Formula  Space group  Method  Lowest zone-centre optic mode frequency (negative when imaginary) [cm⁻¹]
MnFe3  Cmmm  PBEsol  109.2